Task: estimate the RPBE//rev-vdW-DF2 result for the elementary step cyclo-CH(SiCl)CHCHCHCH* → (Cp)* + SiCl* on the Si termination of MnP-type RhSi(011) (lattice parameters b < a < c) (remark: not checked against measurements).
Answer: reaction energy (each species adsorbed separately) -0.03 eV